Computed values

PBE0-D3(BJ)//ωB97X-D3(BJ) run on gas-phase dissociation PMe2(NEt2) → PMe2 + NEt2 (remark: not checked against measurements) finished: 0 K bond dissociation energy = 2.76 eV
PBE0-D3(BJ)//ωB97X-D3(BJ) run on gas-phase dissociation Ta(NtBu)H → Ta(NtBu) + H (remark: not checked against measurements; a ground state's spin is unsure; lacks the spin-orbit correction) finished: 0 K bond dissociation energy = 2.74 eV
B2GP-PLYP-D3(BJ)//ωB97X-D3(BJ) run on gas-phase dissociation MoO2(OMe)2 → MoO(OMe)2 + O (remark: not checked against measurements; a ground state's spin is unsure) finished: 0 K bond dissociation energy = 6.80 eV
r2SCAN-D4//ωB97X-D3(BJ) run on gas-phase dissociation InH2(tBu) → InH(tBu) + H (remark: not checked against measurements) finished: 0 K bond dissociation energy = 2.80 eV
ωB97M-V//ωB97X-D3(BJ) run on gas-phase dissociation Hf(MeCp)2Me(OMe) → Hf(MeCp)2(OMe) + CH3 (remark: not checked against measurements) finished: 0 K bond dissociation energy = 2.86 eV
r2SCAN-D4//ωB97X-D3(BJ) run on the gas-phase dissociation SiHMeCl → SiHMe + Cl (remark: not checked against measurements) finished: 0 K bond dissociation energy = 4.09 eV
r2SCAN-D4//ωB97X-D3(BJ) run on gas-phase bond fission of C₂F₅ yielding C₂F₄ + F, parent molecule: pentafluoroethyl radical (remark: not checked against measurements) finished: 0 K bond dissociation energy = 3.34 eV
r2SCAN-D4//ωB97X-D3(BJ) run on gas-phase bond fission of ReO₂Cl₃ yielding ReO₂Cl₂ + Cl (remark: not checked against measurements) finished: 0 K bond dissociation energy = 2.20 eV